(100)-oriented Ti3CN2 surface (C2/m, No. 12), 9.0 Å film; DFT (r2SCAN); average nearest-neighbour interatomic distance: 2.042 angstrom; slab thickness d between the centres of the outermost atoms: 7.584 angstrom; shortest nearest-neighbor distance: 1.994 angstrom
HfZrSn2Se8, nanosheet; DFT (PBEsol); average nearest-neighbour interatomic distance: 2.675 angstrom; thickness excluding van der Waals radii: 3.175 angstrom; length of lattice vector a: 7.475 angstrom; b: 13.26 angstrom; average distance from Zr to its 6 nearest neighbors: 2.690 angstrom; average distance from Hf to its 6 nearest neighbors: 2.671 angstrom
Zn2PI (R3m, No. 160), nanosheet, 1 layer; PBE+D3(BJ); average nearest-neighbour interatomic distance: 2.408 angstrom; thickness excluding van der Waals radii: 3.809 angstrom; length of lattice vector a: 4.045 angstrom
(100)-oriented NaMnP surface (P4/nmm, No. 129), 9.4 Å film; DFT (PBE); average nearest-neighbour interatomic distance: 2.496 angstrom; slab thickness d between the centres of the outermost atoms: 7.870 angstrom; shortest nearest-neighbor distance: 2.254 angstrom
(10-11)-oriented ilmenite TiFeO3 surface (R-3, No. 148), 8.3 Å film; DFT (r2SCAN); average nearest-neighbour interatomic distance: 1.866 angstrom; slab thickness d between the centres of the outermost atoms: 7.692 angstrom; shortest nearest-neighbor distance: 1.767 angstrom
(100)-oriented tetragonal strontium nickel tungstate surface, 5.6 Å film; DFT (PBE) (remark: not the ground state); average nearest-neighbour interatomic distance: 1.961 angstrom; slab thickness d between the centres of the outermost atoms: 5.211 angstrom; shortest nearest-neighbor distance: 1.791 angstrom
tin (Sn), (001)-oriented film, about 9 Å thick, with Bi for the outermost Sn; DFT (PBEsol); average nearest-neighbour interatomic distance: 2.996 angstrom; thickness excluding van der Waals radii: 7.895 angstrom; first-neighbor distance from a substitutional site to the film's host atoms: 3.042 angstrom
2H-PbI2 (P-3m1), sheet, 3 layers; PBE+D3(BJ); average nearest-neighbour interatomic distance: 3.240 angstrom; thickness excluding van der Waals radii: 17.78 angstrom; average interlayer spacing: 6.992 angstrom
fluorite-type CoSi2 (Fm-3m), (110) surface, 15.0 Å film; DFT (PBEsol); average nearest-neighbour interatomic distance: 2.296 angstrom; slab thickness d between the centres of the outermost atoms: 13.23 angstrom; shortest nearest-neighbor distance: 2.275 angstrom
1T-tin(IV) selenide (P-3m1, No. 164), nanosheet, 2 layers; PBE+D3(BJ); average nearest-neighbour interatomic distance: 2.730 angstrom; thickness excluding van der Waals radii: 9.198 angstrom; average interlayer spacing: 6.002 angstrom
NbV, (010)-oriented film, about 14 Å thick ({110} on the underlying cubic axes), with Cr for the outermost V; DFT (PBE); average nearest-neighbour interatomic distance: 2.622 angstrom; thickness excluding van der Waals radii: 11.55 angstrom; first-neighbor distance from a substitutional site to the film's host atoms: 2.519 angstrom
(010)-oriented WNb surface (Cmmm, No. 65), 9.1 Å film; DFT (PBE); average nearest-neighbour interatomic distance: 2.742 angstrom; slab thickness d between the centres of the outermost atoms: 6.907 angstrom; shortest nearest-neighbor distance: 2.679 angstrom
(11-20)-oriented VCoNiSi3 surface (R3m, No. 160), 7.6 Å film; DFT (PBEsol); average nearest-neighbour interatomic distance: 2.275 angstrom; slab thickness d between the centres of the outermost atoms: 5.720 angstrom; shortest nearest-neighbor distance: 2.235 angstrom
(110)-oriented VPtNi surface (Pmmm, No. 47), 8.5 Å film; DFT (PBEsol); average nearest-neighbour interatomic distance: 2.482 angstrom; slab thickness d between the centres of the outermost atoms: 6.424 angstrom; shortest nearest-neighbor distance: 2.405 angstrom
(001)-oriented eta-AuSn4 surface (Ccce, No. 68), 13.1 Å film; DFT (PBE); average nearest-neighbour interatomic distance: 2.837 angstrom; slab thickness d between the centres of the outermost atoms: 12.14 angstrom; shortest nearest-neighbor distance: 2.755 angstrom
CoNiGeSi (P21/m), (010) surface, 9.8 Å film; DFT (PBEsol); average nearest-neighbour interatomic distance: 2.254 angstrom; slab thickness d between the centres of the outermost atoms: 8.182 angstrom; shortest nearest-neighbor distance: 2.199 angstrom
(110)-oriented rock-salt lead(II) selenide surface (Fm-3m, No. 225), 8.6 Å film; DFT (r2SCAN); average nearest-neighbour interatomic distance: 2.861 angstrom; slab thickness d between the centres of the outermost atoms: 6.483 angstrom; shortest nearest-neighbor distance: 2.856 angstrom
θ-Al2O3 (C2/m), (100) surface, 11.6 Å film; DFT (r2SCAN); average nearest-neighbour interatomic distance: 1.783 angstrom; slab thickness d between the centres of the outermost atoms: 9.603 angstrom; shortest nearest-neighbor distance: 1.747 angstrom
(110)-oriented β-cristobalite silicon dioxide surface (I-42d, No. 122), 8.8 Å film; DFT (r2SCAN); average nearest-neighbour interatomic distance: 1.583 angstrom; slab thickness d between the centres of the outermost atoms: 8.083 angstrom; shortest nearest-neighbor distance: 1.513 angstrom
(110)-oriented rock-salt nickel monoxide surface, 7.3 Å film; DFT (PBEsol) (remark: not the ground state; doubtful); average nearest-neighbour interatomic distance: 1.986 angstrom; slab thickness d between the centres of the outermost atoms: 5.680 angstrom; shortest nearest-neighbor distance: 1.915 angstrom
lutetium(III) selenide (Lu2Se3) (Immm, No. 71), (010)-oriented surface, 11.0 Å film; DFT (r2SCAN); average nearest-neighbour interatomic distance: 2.724 angstrom; slab thickness d between the centres of the outermost atoms: 8.998 angstrom; shortest nearest-neighbor distance: 2.666 angstrom
(10-10)-oriented Sn3SeTe2 surface (P-3m1, No. 164), 3.8 Å film; DFT (PBEsol); average nearest-neighbour interatomic distance: 2.857 angstrom; slab thickness d between the centres of the outermost atoms: 2.082 angstrom; shortest nearest-neighbor distance: 2.810 angstrom
(010)-oriented TaWO4 surface (Cmmm, No. 65), 14.2 Å film; DFT (PBE); average nearest-neighbour interatomic distance: 1.983 angstrom; slab thickness d between the centres of the outermost atoms: 13.85 angstrom; shortest nearest-neighbor distance: 1.869 angstrom
(010)-oriented Sb2SeTe2 surface (C2/m, No. 12), 6.3 Å film; DFT (PBEsol); average nearest-neighbour interatomic distance: 2.725 angstrom; slab thickness d between the centres of the outermost atoms: 5.822 angstrom; shortest nearest-neighbor distance: 2.512 angstrom